{"formula": "a-TiO2 with an OH site density of 4.1 sites/nm²", "case": "reaction Ru(dmbd)(CO)3 → Ru(dmbd)(CO)2* + CO (Ru(dmbd)(CO)3 = tricarbonyl(2,3-dimethylbutadiene)ruthenium), surface cell area 1.46 nm²", "xc": "optB88-vdW//r²SCAN+rVV10", "remark": "not checked against measurements; one patch of a glass that a learned potential made", "ΔE_rxn (separated reactants → adsorbed products) [eV]": 0.15, "overall energy change of reaction from isolated reactants to isolated products [eV]": 0.47, "product desorption energy [eV]": 0.32}
{"formula": "gaseous Hf(OB(OSiH3)2)(MeCp)(CH3)2", "xc": "ωB97X-D3(BJ)", "permanent electric dipole moment (μ) [D]": 2.42}
{"formula": "amorphous In-Ga-Zn oxide (In:Ga:Zn = 4:1:1)", "case": "In atom (bonded to 6 O; to 5 O without the defect; 3.80 Å from the defect) at an O vacancy (charge +2; the missing O was bonded to 2 In, 1 Ga and 1 Zn; nearest metals Ga at 2.3 Å, In at 2.3 Å, In at 2.5 Å, Zn at 2.7 Å and In at 3.6 Å)", "xc": "HSE06 on r²SCAN geometries", "remark": "such values missed their lab check, which had only other elements; a learned potential made the glass; includes a lasting rearrangement of the glass; the sign means little, as η is near 1", "¹¹⁵In C_Q [MHz]": 145}
{"formula": "the gas-phase dissociative electron attachment e⁻ + TiCpMe → TiCp⁻ + CH3", "xc": "B2GP-PLYP-D3(BJ)//ωB97X-D3(BJ)", "remark": "not checked against measurements; a ground state's spin is unsure", "thermodynamic threshold energy at 0 K [eV]": 2.51}
{"formula": "amorphous In-Ga-Zn oxide (In:Ga:Zn = 5:1:6)", "case": "O atom (bonded to 1 Ga and 2 Zn; 3.49 Å from the defect) at interstitial H (charge +1; as a hydroxyl; nearest metals Zn at 2.6 Å, In at 2.7 Å, In at 2.7 Å, In at 2.9 Å and Zn at 2.9 Å)", "xc": "r2SCAN meta-GGA", "remark": "such values missed their lab check; a learned potential made the glass; the sign means little, as η is near 1", "C_Q(¹⁷O) [MHz]": -5.10, "quadrupole asymmetry parameter η": 1}
{"formula": "amorphous Ga-Zn-O (Ga:Zn = 2:1) containing one interstitial H2 molecule", "case": "Fermi energy at the conduction band edge, relative to gaseous H2", "xc": "HSE06 (relaxed in HSE06)", "remark": "a learned potential made the glass; not checked against measurements", "standard deviation of the formation energy of intact H2 over void-adjacent sites in charge state 0 [eV]": 0.09}
{"formula": "dissociation of adsorbed AlCl into adsorbed Al and Cl on Mo(111)", "xc": "r²SCAN+rVV10//rev-vdW-DF2", "remark": "the same calculation in rev-vdW-DF2 missed its lab check", "activation energy (Ea) relative to the adsorbed reactant state [eV]": 0.15, "apparent activation energy relative to the gas-phase reactant [eV]": -3.99}
{"formula": "sapphire (Al2O3)", "case": "point defect P_i, in the most stable geometry along its diffusion pathway", "xc": "r2SCAN meta-GGA", "remark": "a rival form or path lies close; not checked against measurements", "algebraically smallest eigenvalue of Pij, the elastic dipole tensor, in the -1 charge state with EF at the valence-band edge (positive if the crystal expands) [eV]": 15.9, "intermediate principal value of the elastic dipole tensor (positive = expansive) for charge state -1, Fermi level at the VBM [eV]": 46.5, "most positive principal value of the elastic dipole tensor for charge state -1, Fermi level pinned at the VBM (positive for an expansive defect) [eV]": 55.1}
{"formula": "amorphous In-Ga oxide (In:Ga = 3:1)", "case": "O atom (bonded to 2 In and 1 Ga; 2.66 Å from the defect) at an O vacancy holding one H (charge +1; as H on metal; the missing O was bonded to 2 In and 2 Ga; nearest metals Ga at 2.0 Å, In at 2.1 Å, Ga at 2.3 Å, In at 2.7 Å and Ga at 3.3 Å)", "xc": "r2SCAN meta-GGA", "remark": "such values missed their lab check; a learned potential made the glass", "C_Q(¹⁷O) [MHz]": 4.25, "quadrupole asymmetry parameter η": 0.41}
{"formula": "unpassivated Si(100) reconstructed into asymmetric dimers with p(2×2) periodicity", "case": "band of the antisymmetric deformation of CH3 bonded to N (mixed with the antisymmetric deformation of CH3 bonded to C; scissor of CH2 bonded to C and N; 10 modes per cell) at the reacting site after the step Hf(NEtMe)4 → Hf(NEtMe)3* + NEtMe*, 1.2 nm² surface cell", "xc": "DFT (PBEsol)", "remark": "the product may have lower forms", "intensity-weighted ⟨ν̃_harm⟩ [1/cm]": 1392}
{"formula": "disordered RuO2 layer on Ru(0001), with 3.8 OH per nm² (a model of ruthenium's native oxide)", "case": "TiCl4 adsorbed, 1.57 nm² cell, gas at 10 Pa", "xc": "transition-state theory on optB88-vdW//r²SCAN+rVV10", "remark": "not checked against measurements; a structure isn't fully relaxed; its electronic state is in doubt; one patch of a glass that a learned potential made; the reference surface relaxed to a lower form", "log10(equilibrium coverage) of the molecularly adsorbed species at 250 °C, as a fraction of sites and with reactions neglected": 0.0}
{"formula": "a-InGaZnO (In:Ga:Zn = 4:2:3)", "case": "O atom (bonded to 1 In, 1 Ga and 1 Zn; 3.18 Å from the defect) at an O vacancy holding one H (charge +1; as H on metal; the missing O was bonded to 1 In, 1 Ga and 2 Zn; nearest metals Zn at 1.9 Å, Zn at 2.0 Å, Ga at 2.9 Å, Ga at 3.0 Å and In at 3.7 Å)", "xc": "r2SCAN meta-GGA", "remark": "such values missed their lab check; a learned potential made the glass; includes a lasting rearrangement of the glass", "C_Q(¹⁷O) [MHz]": 5.83, "quadrupole asymmetry parameter η": 0.26}